Simulation summary

When Gd3AlO (P-4m2) is calculated with HSE06, the calculated band gap is 0.00 eV.

When Sc₆InGaN₈ (R3m, no. 160) is calculated with PET-OMat-S+D3(BJ) (machine-learned potential) (remark: without LO-TO splitting), the highest zone-center phonon frequency is 654 cm⁻¹.

We ran r2SCAN on Hf₂V₃Cr (R-3m, no. 166) and found that its lowest optical phonon at the zone centre (negative if imaginary) is 138.8 cm⁻¹.

When HfTiLi₂ (P4mm, no. 99) (in the HfTiAg₂ lattice) is calculated with HSE06, the density of states within about 0.2 eV of the Fermi level is 0.602 states/eV per atom and the mean Fermi velocity is 3.935 10⁵ m/s.

We ran r2SCAN on Cd₂Zn₄Se₄STe (P1, no. 1) and found that its mean electron effective mass is 0.13 electron masses.

We ran PBEsol on Ba₂CaTaO₆ (C2/m, no. 12) and found that its volume is 15.0 Å³ per atom.

When PtSSe (P-3m1, no. 164) is calculated with LDA (remark: doubtful: it relaxed to a cell whose proportions differ from the given one's by over 8%), the formation energy is -0.47 eV per atom.

When CuTe2S (Cm) is calculated with optB88-vdW (remark: doubtful: it includes the strain energy of another functional's geometry), the formation energy is 0.01 eV per atom.